| Formula | Symmetry | Method | Remark | Magnetic moment [μB per atom] |
|---|---|---|---|---|
| Mn2PdPt intermetallic | I4/mmm, tetragonal | PBE | - | 0.00 |
| barium iron sulfide (BaFe4S5) | C2/m, monoclinic | r²SCAN | - | 0.00 |
| NbRhSn | F-43m | r²SCAN | - | 0.00 |
| Ba5CdPb3 intermetallic | P63/mcm, hexagonal | r²SCAN | - | 0.00 |
| HfTiCN | R3m, rhombohedral | r²SCAN | - | 0.00 |
| sodium tungsten chloride (Na2WCl6) | P-31c, trigonal | r2SCAN+rVV10 | the magnetic order is undecided | 0.22 |
| normal spinel cobalt gallate | - | r2SCAN+U | - | 0.00 |
| CrTcSbO6 | P-421m, tetragonal | r2SCAN+U | - | 0.00 |
| Co2Mn3S4Br2 | P-4m2 | r2SCAN+rVV10 | - | 0.00 |
| potassium sulfide (K4S5) | Cm, monoclinic | HSEsol | - | 0.00 |
| EuAlHO2 | P4/mmm, tetragonal | r²SCAN | - | 1.40 |
| Ba3Cd2Sb2Te2 | R-3m, rhombohedral | r2SCAN+rVV10 | - | 0.00 |
| Sc2CO | I41/amd, tetragonal | r²SCAN | - | 0.00 |
| RbMnBr2Cl2 | R-3 | PBE | - | 0.67 |
| Zr2ZnGa7 intermetallic | Immm, orthorhombic | PBE | - | 0.00 |
| Na2CaSnS4 | I-42m | r²SCAN | - | 0.00 |